Computed values

Calculations on the reaction Al(CH3)F* → Al(CH3)* + F* on Mo(111) with optB88-vdW//rev-vdW-DF2 (remark: the same calculation in rev-vdW-DF2 missed its lab check) yield an activation barrier from the adsorbed reactant of 0.59 eV.
Calculations on Ta(NH)Br_ads → Ta(HBr)N_ads on TaN(10-11) (ε phase, N surface termination) with optB88-vdW//rev-vdW-DF2 (remark: this method puts whole depositions too far uphill) yield a reaction energy (each species adsorbed separately) of 2.32 eV.